Calculated properties

ZrVPt2Se8 [P2/m, monoclinic] was studied in DFT-HSE06, where its net magnetic moment μ equals 0.10 μB/atom.
Zn5Se4Te [R3m, rhombohedral] was studied in SevenNet-0 (machine-learned potential), where its softest optical mode frequency at q = 0 (negative if unstable) equals 30.22 cm-1.
Within HSEsol, Li3BiSe4 [I4/mmm, tetragonal] is found to have a calculated VBM–CBM gap of 0.00 eV.
Within DFT-PBEsol, Sr2IrInO6 [C2/m] (+1.5% biaxial strain in the (001) plane, other dimensions held) is found to have a net magnetic moment μ of 0.20 μB/atom.
Within DFT-PBEsol, ScInAl2N4 [P3m1] (-1% uniaxial strain along [0001]) is found to have an a-axis length of 3.318 Å, a c of 10.54 Å, a calculated density of 4.457 g/cc, an average nearest-neighbor distance ⟨dNN⟩ of 1.944 Å, a minimum first-shell distance around In of 2.081 Å and a maximum first-shell bond length around indium of 2.192 Å.
PtN2O2 [R-3m, rhombohedral] was studied in TASK, where its onset of the high-absorption region (α ≥ 10/μm) equals 2.763 eV, its reflectance (589 nm) equals 17.88 %, its refractive index at a wavelength of 589 nm equals 2.465, its k at 589 nm equals 0.000, its refractive index at a wavelength of 193 nm equals 1.123 and its k at 193 nm equals 0.604.
Within DFT (LDA), PdCuAsO [P4/nmm, tetragonal] (+1.5% (001) biaxial strain, out-of-plane dimension fixed) is found to have a calculated VBM–CBM gap of 0.00 eV.
Within DFT-HSE06, gallium orthovanadate [Pnc2, orthorhombic] (remark: doubtful) is found to have a mh* (harmonic average over directions) of 2.109 m₀.